Computed values

transition-state theory on r2SCAN+rVV10 with PBEsol's prefactor run on single Rh adatom at an A-type step on Rh(111) with Si in every other edge site (remark: this method missed its lab check on barriers; the adatom is metastable, as it's lower once it enters or rearranges the surface; the slab's magnetism may be an artefact; the added element's arrangement is assumed; only a scale, as the barrier is under 3 kT) finished: rate per path of hopping on the terrace (250 °C) = 1.5e+11 s⁻¹, rate per path of hopping on the terrace (400 °C) = 2.8e+11 s⁻¹
transition-state theory on r2SCAN+rVV10 run on a single Pt adatom at a B step (with a triangular microfacet) of Cu(111) (remark: this method missed its lab check on barriers; the adatom is metastable, as it's lower once it enters or rearranges the surface; only a scale, as the barrier is under 3 kT) finished: rate per path of hopping on the terrace (25 °C) = 2.3e+11 s⁻¹, rate per path of hopping on the terrace (100 °C) = 3.2e+11 s⁻¹, rate per path of hopping on the terrace (250 °C) = 4.7e+11 s⁻¹, rate per path of hopping on the terrace (400 °C) = 5.9e+11 s⁻¹